{"formula": "NiSb on InP(001)", "xc": "r2SCAN with HSE06 band edges", "remark": "this method failed a lab check: a barrier's change between two contacts on one III–V crystal; this method failed a lab check: a barrier's change between two nitrides or other such compounds on Si or Ge", "electron Schottky barrier [eV]": 0.35, "hole Schottky barrier [eV]": 0.99}
{"formula": "tetragonal MoSi2 (001)/rhombohedral AgScO2 (01-12)", "xc": "r2SCAN+rVV10 with HSE06 band edges", "remark": "this method failed a lab check: a barrier's change between two metals on one substrate", "electron Schottky barrier [eV]": 0.74, "hole Schottky barrier [eV]": 2.78}
{"formula": "monolayer α-In2Se3 (octahedral In down) on a NbN (100) electrode", "xc": "r2SCAN+rVV10 with HSE06 band edges", "remark": "the sheet didn't stay whole; this method failed a lab check: a barrier's change between two contacts, against spectra", "electron Schottky barrier [eV]": -0.443, "hole Schottky barrier [eV]": 1.98}
{"formula": "RhAs on ZnTe(110)", "xc": "r2SCAN with HSE06 band edges", "remark": "this method failed its lab check", "electron Schottky barrier [eV]": 1.14, "hole Schottky barrier [eV]": 0.82}
{"formula": "tetragonal TiSb2 (101)/tetragonal HgCdTe2 (100) [zincblende (110)]", "xc": "r2SCAN+rVV10 with HSE06 band edges", "remark": "this method failed a lab check: a barrier's change between two metals on one substrate", "electron Schottky barrier [eV]": -0.26, "hole Schottky barrier [eV]": 0.70}
{"formula": "Nb4N5 contact to H-terminated diamond (001)", "xc": "r2SCAN with HSE06 band edges", "remark": "this method failed its lab check", "electron Schottky barrier [eV]": 4.18, "hole Schottky barrier [eV]": 1.11}
{"formula": "tetragonal TiGa3 (112)/rhombohedral ZnPdF6 (01-12)", "xc": "r2SCAN+rVV10 with HSE06 band edges", "remark": "this method failed a lab check: a barrier's change between two metals on one substrate", "electron Schottky barrier [eV]": 0.56, "hole Schottky barrier [eV]": 3.34}
{"formula": "Fm-3m CoSi2(110) on Pn-3m SiC2N4(110)", "xc": "r2SCAN+rVV10 with HSE06 band edges", "remark": "this method failed a lab check: a barrier's change between two metals on one substrate", "electron Schottky barrier [eV]": 3.03, "hole Schottky barrier [eV]": 2.53}